Fe6GeS2Te6 [C222] was studied in r2SCAN+DMFT at 600 K with a fixed double counting, where its relative change in resistivity for a tenfold reduction in the assumed scattering rate equals 62 %.
AlMg2NbO6 [R3] was studied in r2SCAN meta-GGA, where its cell volume per atom equals 10.1 Å³ per atom.
NaCl-type dysprosium antimonide was studied in r2SCAN meta-GGA, where its r2SCAN electron-phonon resistivity at 300 K in the lowest-resistivity direction equals 21.97 μΩ-cm, its resistivity anisotropy ρ_max/ρ_min (r2SCAN) equals 1.00, its Ziman resistivity ρe-ph at T = 77 K (r²SCAN) equals 3.78 μΩ-cm, its phonon-limited (1/ρ)(dρ/dT) at T = 300 K from r2SCAN equals 0.354 % per K, its Drude relaxation time at 300 K (r2SCAN) equals 41.3 fs and its unscreened plasma frequency ωp from the r²SCAN functional equals 2.32 eV.
The (001) surface of FeSSe [Pbca] (non-spin-polarized) was studied in r2SCAN+rVV10, where its γ_surf equals 1.17 J/m^2.